Simulation summary

Calculations on a single Sn adatom at an A step (with a square microfacet) of Rh(111) with transition-state theory on r²SCAN+rVV10 with PBEsol's prefactor (remark: this method missed its lab check on barriers; the slab's magnetism may be an artefact; only a scale, as the barrier is under 3 kT) yield a hop frequency per pathway on the terrace at 250 °C of 8.7e+10 s⁻¹ and a hop frequency per pathway on the terrace at 400 °C of 1.6e+11 s⁻¹.
With transition-state theory on r²SCAN+rVV10, we obtain for Fe/Cu(111) (single adatom, B step, triangular microfacet) (remark: this method missed its lab check on barriers; only a scale, as the barrier is under 3 kT) a hop frequency per pathway on the terrace at 25 °C of 2.9e+11 s⁻¹, a hop frequency per pathway on the terrace at 100 °C of 4.3e+11 s⁻¹, a hop frequency per pathway on the terrace at 250 °C of 6.7e+11 s⁻¹ and a hop frequency per pathway on the terrace at 400 °C of 8.7e+11 s⁻¹.